With PET-OMAD-S (machine-learned potential), we obtain for PbSnTe2 (No. 123) a volume of 32.3 Å³ per atom.

With DFT (r2SCAN), we obtain for TiTaMn4 (No. 164) (remark: doubtful: it includes the strain energy of another functional's geometry) a formation energy of -0.04 eV per atom.

Calculations on Nb2Cu (P63/mmc) (at 20 GPa) with DFT (r2SCAN) yield a density of states within about 0.2 eV of the Fermi level of 0.783 states/eV per atom.

Calculations on Hf4Mn (No. 87) with DFT (PBEsol) yield a bulk modulus of 121 GPa.

With DFT (r2SCAN), we obtain for Na2NbVS4 (No. 187) (remark: doubtful: the gap is so narrow that the bands may be inverted) a mean electron effective mass of 0.85 electron masses.

With DFT (r2SCAN), we obtain for MoCr4Mg (No. 216) a formation energy of 0.37 eV per atom.

With DFT (r2SCAN), we obtain for PtCu6Ge (No. 187) a formation energy of -0.07 eV per atom.

With EAM (force field), we obtain for Fe3CoPt4 (No. 123) a shear modulus (Hill average) of 59.62 GPa, a Young's modulus (Hill average) of 163.9 GPa, an elastic constant C11 of 325.5 GPa, an elastic constant C12 of 148.5 GPa, an elastic constant C13 of 198.0 GPa and an elastic constant C33 of 234.7 GPa.